DFT results

| Formula | Symmetry | System | Theory | Result |
|---|---|---|---|---|
| α-PbBiVO5 | - | at 5 GPa | GGA-PBEsol | distance from O to its farthest first-shell neighbor 2.164 Å; relative volume change -11.20 % |
| MgZnO2 | Pmmn | -1.5% biaxial strain in the (100) plane | r²SCAN | distance from O to its farthest first-shell neighbor 2.148 Å; strain perpendicular to the (100) plane 1.012 % |
| monoclinic O6 Se2 Sn1 | P21/c | +2.4% biaxial strain in the (100) plane | HSE | distance from O to its farthest first-shell neighbor 1.701 Å; strain perpendicular to the (100) plane -1.681 % |
| monoclinic Cd1 F1 O2 Sb1 | P21/m | +0.5% biaxial strain in the (100) plane | r2SCAN+D3(BJ) | distance from O to its farthest first-shell neighbor 2.144 Å; strain perpendicular to the (100) plane -0.714 % |
| Sr2ZnO2Br2 | C2/m | -0.5% biaxial strain in the (100) plane | r²SCAN | distance from O to its farthest first-shell neighbor 1.792 Å; strain perpendicular to the (100) plane 0.359 % |
| alpha-PbO2 | - | - | r²SCAN | distance from O to its farthest first-shell neighbor 2.235 Å |
| orthorhombic N2 O1 | Pnma | at 2 GPa | HSE06+D3 | distance from O to its farthest first-shell neighbor 1.186 Å; relative volume change -15.98 % |